Compound	System	Functional	Remark	Result
subsurface interstitial F under the Ir(111) surface	the most weakly bound atom of an adsorbed layer of 5.2 F atoms/nm² (3 per cell), with the others left on the surface, most stable site 2.15 to 4.3 Å deep	rev-vdW-DF2	metastable, as a structure with a displaced host atom lies over 1 eV lower	z(F) − z(top atoms of clean surface) -3.51 Å; r(F–nearest Ir) 1.99 Å; d(F–F) to the nearest other atom of the adlayer 6.47 Å; Bader effective charge of F -0.62 e
subsurface interstitial F under the Al/Ir-terminated IrAl(110) surface	2.0 F atoms/nm², most stable site up to 2.15 Å deep	rev-vdW-DF2	a whole plane shifted sideways, so it may depend on the slab's size	z(F) − z(top atoms of clean surface) -1.19 Å; r(F–nearest Al) 1.87 Å; r(F–nearest Ir) 2.26 Å; Bader effective charge of F -0.93 e